DFT results

4H-silicon carbide, boron substituting for silicon neighboring chlorine substituting for carbon, 4H polytype, charge +2, Cs symmetry, atom: the defect's B, with 3 C as neighbours | r²SCAN | single-atom (Einstein) wavenumber (stiffest axis, with all other atoms held): 744 cm-1 | single-atom (Einstein) wavenumber (middle axis, with all other atoms held): 731 cm-1 | single-atom (Einstein) wavenumber (softest axis, with all other atoms held): 584 cm-1
diamond cubic silicon, substitutional gold dopant neighboring a substitutional nitrogen dopant, charge +1, Cs symmetry, atom: the defect's N, with 3 Si as neighbours | r²SCAN | single-atom (Einstein) wavenumber (stiffest axis, with all other atoms held): 580 cm-1 | single-atom (Einstein) wavenumber (middle axis, with all other atoms held): 579 cm-1 | single-atom (Einstein) wavenumber (softest axis, with all other atoms held): 327 cm-1
m-hafnium oxide, carbon substituting for oxygen neighboring interstitial hydrogen, charge +1, at a 3-fold site of O, C1 symmetry, atom: the defect's H, with 1 C and 1 Hf as neighbours | r²SCAN | single-atom (Einstein) wavenumber (stiffest axis, with all other atoms held): 3034 cm-1 | single-atom (Einstein) wavenumber (middle axis, with all other atoms held): 1309 cm-1 | single-atom (Einstein) wavenumber (softest axis, with all other atoms held): 693 cm-1